Computed values

* BNT (R3), neutral Ti-site vacancy (V(Ti)) (6-fold site), 30-atom cell: r2SCAN total magnetization of the cell 2 Bohr magnetons, largest on-site spin moment 0.722 Bohr magnetons
* (001)-oriented titanium(II) selenide surface (Pnma), 9.4 Å film: LDA (remark: doubtful: it includes the strain energy of another functional's geometry) surface energy 1.42 J m⁻²
* W4SSe7 (P3m1), neutral Cu in an interstitial position (Cu(i)), 36-atom cell: PBE+D3(BJ) maximum host-atom displacement 0.275 Å
* Mg6P2SbAs (C2/m): PBE+D3(BJ) D(E) averaged from about 0.4 eV below to about 0.4 eV above EF 0.131 states/eV per atom